Computed values

compound  space group  system  functional  remark  calculated band gap E_g [eV]
Ca3MnGa3Ge2  P-62m  (10-10) surface, 12.0 Å film  HISS  -  0.0
NbZr4N4  I4/m  -  vdW-DF3-opt1  -  0.0
potassium difluorodioxoiodate (KIO2F2)  Pca21  -  HSE06  -  6.0
Hg2CdSe2Te  Cmc21  (100)-oriented surface, d_slab = 13.2 Å  HSE06  -  1.4
sodium zinc arsenate (NaZnAsO4)  I-4  (100)-oriented surface, d_slab = 10.2 Å  LDA  -  2.5
MoTi3N2  C2/m  -  HSEsol  -  0.0
BiAsS3  Pnma  (001) surface, 13.0 Å film  HSE06  -  1.5
SrMnSb2  P4/nmm  (101) surface, 8.1 Å film  LDA  not the ground state  0.0
Nb2Ti  I4/mmm  (001)-oriented surface, d_slab = 9.6 Å  HSEsol  -  0.0
CaLiAs  -  (001)-oriented film, thickness ≈ 8 Å, Sr substituted for the outermost Ca  HISS  -  0.9
Ga2PtMg6  P-62m  -  PBEsol  -  0.0
AgSbSe  Pnma  -  LC-ωPBE  -  4.8
Ga8Te3Se5  Cm  two-dimensional crystal, 2-layer-thick film  HISS  -  2.3
SnPb2Mg2S5  R-3m  (11-20)-oriented surface, d_slab = 7.9 Å  HSE06  -  2.3
TiSTe  R-3m  -  rVV10  -  0.0
Al3CuPd4  P4/mmm  -  HSE06  -  0.0
Zn4AgAu2  R-3m  -  HSE06  -  0.0
CoAsO4  C2/m  -  HSE06+D3  -  4.2
triiron aluminide (Fe3Al)  -  (10-10)-oriented film, ~9 Å thick ({10-10} of the parent hexagonal lattice)  LDA  -  0.0
Y3ScIn4  P4/mmm  (110) surface, 10.3 Å film  HSE06  -  0.0
Mo3Nb2  P4/mmm  (110)-oriented surface, d_slab = 9.0 Å  r2SCAN+SOC  -  0.0
Ca6PdBi2  P-62m  -  HSE06  -  0.0
InY5Te4  -  (001)-oriented film, thickness ≈ 9 Å, indices referred to the ordered cell, Ga substituted for the outermost In  r²SCAN  -  0.0
Cu2NiLa  P-1  (001)-oriented surface, d_slab = 12.0 Å  HSEsol  -  0.0